DFT results

With r2SCAN, we obtain for S-decorated O vacancy near the interface of amorphous Al₂O₃ on amorphous InGaZnO₄ (0.2 Å into the amorphous InGaZnO4 from interface 1) (remark: one site in one model; a lower structure may be missing; the passivant doesn't stay bonded at the defect; includes a wider rearrangement of the stack; an unsure charge correction; its depth differs with its charge; not checked against measurements) a passivation reaction energy (negative if exothermic) exchanging atoms with orthorhombic S₈, Fermi level at mid-gap of amorphous InGaZnO₄ of -1.16 eV and a passivation reaction energy ΔE (reactant H₂S, product H₂, negative if exothermic), EF at amorphous InGaZnO₄ midgap of -0.88 eV.

Calculations on a silicon dangling bond back-bonded to three N atoms with an S atom added, near the interface of SiO₂ on Si₃N₄ (6.8 Å into the amorphous Si3N4 from interface 1) with HSE06 (remark: one site in one model; the site was built around H, so may be tight; a lower structure may be missing; the passivant also bonds to other atoms; not checked against measurements) yield a passivation reaction energy (negative if exothermic) exchanging atoms with orthorhombic S₈, Fermi level at mid-gap of amorphous Si₃N₄ of 0.72 eV and a passivation reaction energy ΔE (reactant H₂S, product H₂, negative if exothermic), EF at amorphous Si₃N₄ midgap of 1.15 eV.

With HSE06, we obtain for a regular As-As bond with added S near the interface of Al2O3 on As-terminated In0.5Ga0.5As(001) (1.2 Å into the In0.5Ga0.5As from interface 1, the upper As-terminated (001) face of In0.5Ga0.5As against Al2O3) (remark: one site in one model; the passivant doesn't stay bonded at the defect; includes a wider rearrangement of the stack; not checked against measurements) a passivation reaction energy (negative if exothermic) exchanging atoms with orthorhombic S8 (Fermi level at mid-gap of In0.5Ga0.5As) of -0.52 eV and a passivation reaction energy (negative if exothermic) from H2S, releasing H2 (Fermi level at mid-gap of In0.5Ga0.5As) of -0.10 eV.

With HISS, we obtain for S-decorated O vacancy near the interface of amorphous SiO₂ on amorphous InGaZnO₄ (0.3 Å into the amorphous SiO2 from interface 1) (remark: one site in one model; a nearby site is lower; a lower state of another sort isn't counted; includes a wider rearrangement of the stack; its depth differs with its charge; not checked against measurements) a passivation reaction energy (negative if exothermic) exchanging atoms with orthorhombic S₈, Fermi level at mid-gap of amorphous InGaZnO₄ of 0.72 eV and a passivation reaction energy ΔE (reactant H₂S, product H₂, negative if exothermic), EF at amorphous InGaZnO₄ midgap of 1.21 eV.